Simulation summary

## K4Y3BiO8 [R-3m]
r2SCAN shifted to the HSE06 gap results
refractive index at long wavelengths: 1.93
electronic permittivity: 3.72
refractive index at 589 nm: 1.98
birefringence at long wavelengths: 0.099
birefringence at 589 nm: 0.104
Abbe number: 27

## K₂CePuO₄ [P2/m, no. 10]
r2SCAN+U shifted to the HSE06 gap results
refractive index at long wavelengths: 1.97
electronic permittivity: 3.87
refractive index at 589 nm: 2.09
birefringence at long wavelengths: 0.200
birefringence at 589 nm: 0.299
onset of direct absorption at 1 per μm: 2.38 eV

## TlErCr2O8 [P-3m1]
r2SCAN shifted to the HSE06 gap results
refractive index at long wavelengths: 2.00
electronic permittivity: 3.99
refractive index at 589 nm: 2.08
birefringence at long wavelengths: 0.018
birefringence at 589 nm: 0.006
Abbe number: 16

## Sr₂ZnBr₆ [P2₁/c, no. 14]
r2SCAN+rVV10 shifted to the HSE06 gap results
refractive index at long wavelengths: 1.91
electronic permittivity: 3.64
refractive index at 589 nm: 1.95
birefringence at long wavelengths: 0.015
birefringence at 589 nm: 0.016
Abbe number: 32

## CsAg₂BiCl₆ [R3, no. 146]
r2SCAN+rVV10 shifted to the HSE06 gap results
refractive index at long wavelengths: 1.94
electronic permittivity: 3.77
refractive index at 589 nm: 2.00
birefringence at long wavelengths: 0.007
birefringence at 589 nm: 0.010
Abbe number: 22

## C₁₁H₁₂O₂S₂ [P2₁, no. 4]
r2SCAN+rVV10 shifted to the HSE06 gap results
refractive index at long wavelengths: 1.84
electronic permittivity: 3.39
refractive index at 589 nm: 1.91
birefringence at long wavelengths: 0.385
birefringence at 589 nm: 0.477
Abbe number: 15

## InSb₃F₁₈ [P3̄c1, no. 165]
r2SCAN+rVV10 shifted to the HSE06 gap results
refractive index at long wavelengths: 1.49
electronic permittivity: 2.22
refractive index at 589 nm: 1.50
birefringence at long wavelengths: 0.004
birefringence at 589 nm: 0.004
Abbe number: 72

## Nd₃Si₂S₈Br [C2/c, no. 15]
r2SCAN shifted to the HSE06 gap results
refractive index at long wavelengths: 2.38
electronic permittivity: 5.65
refractive index at 589 nm: 2.49
birefringence at long wavelengths: 0.028
birefringence at 589 nm: 0.035
Abbe number: 17

## Tl₂HgUBr₆ [P1, no. 1]
r2SCAN+U shifted to the HSE06 gap results
refractive index at long wavelengths: 1.90
electronic permittivity: 3.61
refractive index at 589 nm: 1.97
birefringence at long wavelengths: 0.042
birefringence at 589 nm: 0.048
Abbe number: 18

## Zr₂ON₂ [P1, no. 1]
r2SCAN shifted to the HSE06 gap results
refractive index at long wavelengths: 2.56
electronic permittivity: 6.56
refractive index at 589 nm: 2.69
birefringence at long wavelengths: 0.036
birefringence at 589 nm: 0.044
Abbe number: 16

## CsNdCdTe₃ [Cmcm, no. 63]
r2SCAN+rVV10 shifted to the HSE06 gap results
refractive index at long wavelengths: 2.54
electronic permittivity: 6.47
refractive index at 589 nm: 2.86
birefringence at long wavelengths: 0.149
birefringence at 589 nm: 0.301
onset of direct absorption at 1 per μm: 2.30 eV

## RbKAu₂F₈ [I4̄, no. 82]
r2SCAN shifted to the HSE06 gap results
refractive index at long wavelengths: 1.60
electronic permittivity: 2.56
refractive index at 589 nm: 1.62
birefringence at long wavelengths: 0.199
birefringence at 589 nm: 0.215
Abbe number: 44